DFT results

* lone iridium adatom at a B step on Ir(111) whose edge has magnesium in every second site: r2SCAN+rVV10 (remark: this method missed its lab check on metal adatoms; the program warned about an electronic state; the added element's arrangement is assumed; one such structure, met by chance) adsorption energy from the isolated gas-phase atom, surface-incorporated or rearranged configuration -7.498 eV
* charge-compensated Y/Ge co-doped polar orthorhombic ZrO2 (Pca2_1) with Y on 6.25% and Ge on 3.12% of cation sites and vacancies on 1.56% of O sites, zero stress, single Zr29Y2GeO63 SQS, single domain, axis 1 ∥ long axis, axis 3 ∥ P (fluorite reference): r2SCAN (remark: not checked against measurements) piezoelectric modulus d31 -1.8 pm/V, piezoelectric modulus d32 -3.2 pm/V, piezoelectric modulus d15 0.3 pm/V, piezoelectric modulus d24 12.3 pm/V
* the gas-phase reaction AlMe2(OPh) → AlMe2 + OPh: a collision-limit estimate on ωB97M-V//PBE0-D3(BJ) (remark: not checked against measurements) common logarithm of an upper bound on the high-pressure-limit rate constant in s⁻¹ at 200 °C -29.1, common logarithm of an upper bound on the high-pressure-limit rate constant in s⁻¹ at 300 °C -20.7, common logarithm of an upper bound on the high-pressure-limit rate constant in s⁻¹ at 400 °C -14.8
* amorphous-phase HfO2, θ(F) = 6.7 nm⁻², ligand transfer F* + AlH(CH3)2 → H* + AlF(CH3)2, which hands H to a top Hf atom (originally bonded to 5 F and 1 O), periodic surface cell, 1.19 nm² in area: r2SCAN+rVV10 (remark: this method missed its lab check on barriers; a higher saddle may lie on the way; a lower path may exist; one patch of a glass that a learned potential made; the barrier may be largely the molecule's release from another site; the surface is metastable, as it has a lower form) forward activation barrier starting from the adsorbed reactant 1.15 eV, TS energy relative to separated reactants -0.86 eV, energy barrier of the back reaction from the adsorbed products 0.63 eV, overall barrier including desorption (largest rise from any state to a later one) 2.26 eV
* dissociation of adsorbed cyclo[C(C(C)(CH2))CCHC(CH2)CHCH] into cyclo[C(C(C)(CH2))CCC(CH2)CHCH]* and H* on Ru(10-15): r2SCAN+rVV10//rev-vdW-DF2 (remark: not checked against measurements) ΔE_rxn (species adsorbed separately) -0.26 eV
* Al(111)/NiAl(110) interface (fcc/CsCl structure), written bottom/top, 10:6 surface unit cells matched, mismatch strain up to 0.7%, each crystal twisted by 19° from the previous one (close-packed rows): PBEsol (remark: the same calculation in r2SCAN missed its lab check; an idealized interface) Wad of the Al/NiAl interface with Al below 2.34 J m-2
* 4-formula-unit SrTiO3 perovskite supercell with 1 Zr substituted for Ti, epitaxial (111) film, 0% in-plane biaxial strain, P1 symmetry: PBEsol (remark: not checked against measurements; for one orientation of the dopants) lowest optical phonon frequency at q = 0 (20-atom cell, no non-analytic correction) 40 cm^-1, maximum optical phonon frequency at Γ (20-atom cell, LO–TO splitting neglected) 816 cm^-1
* aqueous hydrolysis of the Si-O bond of Si(NH2)3-OSiH3 (SiON cluster model) assisted by H3PO4, 3 additional explicit water molecules, 1 M etchant, associative pathway, not the lowest path found: ωB97M-V/C-PCM//B3LYP-D4 (remark: this method missed its lab check) activation free energy at 25 °C (largest rise from the reactants or any earlier minimum) 110.6 kJ mol⁻¹